First-principles data

compound, symmetry, system, functional, result
ZnTi(SO4)3, No. 161, -, r2SCAN meta-GGA, max. EO coefficient rij 6.56 pm/V; (n³r)_max 36.4 pm/V; maximum electro-optic figure of merit n³r/ε (ε along the field) 2.68 pm/V
LiNbO3-type ZnTiO3, -, -, r2SCAN meta-GGA, max. EO coefficient rij 24.3 pm/V; (n³r)_max 279 pm/V; maximum electro-optic figure of merit n³r/ε (ε along the field) 9.92 pm/V
FeTaO4, No. 60, at 300 K, r2SCAN+U, 50% thermal conductivity accumulation frequency at 100 nm grain size 90 1/cm; 90% thermal conductivity accumulation frequency at 100 nm grain size 266 1/cm
Pd3P2S8, No. 164, -, r2SCAN+rVV10, per cent change in a-axis length for a unit-cell volume change of 1 per cent 0.41; axial strain εc (%) at a volume strain of 1% 0.18